When La7Mg (Fm-3m) is calculated with DFT (r2SCAN), the elastic constant (C11) is 37.5 GPa, the elastic constant (C12) is 20.3 GPa and the elastic constant (C44) is 27.8 GPa.

We ran DFT (r2SCAN) on AgBa (Pnma) and found that its elastic constant (C11) is 37.0 GPa, its elastic constant (C12) is 19.3 GPa, its elastic constant (C13) is 15.4 GPa, its elastic constant (C22) is 41.5 GPa, its elastic constant (C23) is 17.3 GPa and its elastic constant (C33) is 31.7 GPa.

We ran DFT (r2SCAN) on Mg4Pd15Bi (P4/mmm) (remark: metallic, and in good metals electrons carry most of the heat) and found that its bulk over shear modulus is 3.48, its longitudinal sound speed is 4.43 km/s, its transverse sound speed is 2.02 km/s, its mean sound speed is 2.28 km/s, its Debye temperature is 271 K and its minimum lattice thermal conductivity is 0.75 W/(m K).

We ran DFT (r2SCAN) on Al₃Zn₄Ag₂ (C2/m) and found that its electrons per atom (filled shells, Ag 4d) is 9.8, its band centre from the Fermi level (filled shells, Ag 4d) is -5.46 eV, its electrons per atom (filled shells, Zn 3d) is 10, its band centre from the Fermi level (filled shells, Zn 3d) is -7.99 eV, its electrons per atom (filled shells, Al 3p) is 2.9 and its band centre from the Fermi level (filled shells, Al 3p) is -4.35 eV.

We ran r2SCAN+rVV10 on ZnK₂Rb₂P₂ (R3̄m) and found that its computed least direct gap is 1.25 eV.

We ran DFT (r2SCAN) on Ti2AlB6 (P6/mmm) and found that its volume is 8.4 Å³ per atom.

When GaTi₃H (Pm3̄m) is calculated with DFT (r2SCAN), the mean interband ε2 from 800 to 2500 nm is 49.

We ran DFT (r2SCAN) on NiTi₃Hf₃Sb₂ (P6̄2m) and found that its field gradient Vzz (Sb) is 5.99 ×10²¹ V/m², its field gradient's asymmetry (Sb) is 0.18, its quadrupole coupling size (Sb) is 78.6 MHz and its highest NQR line (Sb) is 23.4 MHz.

When LaAuZnGe2 (I-4m2) is calculated with DFT (r2SCAN), the energy of formation is -0.59 eV per atom.

When Pd5CuIn2 (Pbam) is calculated with DFT (r2SCAN), the electrons per atom (filled shells, Pd 4d) is 9.4, the band centre from the Fermi level (filled shells, Pd 4d) is -2.64 eV, the electrons per atom (filled shells, Cu 3d) is 9.8, the band centre from the Fermi level (filled shells, Cu 3d) is -2.12 eV, the electrons per atom (filled shells, In 5s) is 1.1 and the band centre from the Fermi level (filled shells, In 5s) is -6.06 eV.

When Hf (R3̄m) is calculated with DFT (r2SCAN), the states at the Fermi level per eV per atom of its element (Hf 5d) is 0.78.

When C7H4IN (P21/c) is calculated with r2SCAN+rVV10, the electrons per atom (filled shells, C 2p) is 2.8, the band centre from the valence band top (filled shells, C 2p) is -4.74 eV, the electrons per atom (filled shells, H 1s) is 0.7, the band centre from the valence band top (filled shells, H 1s) is -5.80 eV, the electrons per atom (filled shells, N 2p) is 3.5 and the band centre from the valence band top (filled shells, N 2p) is -3.20 eV.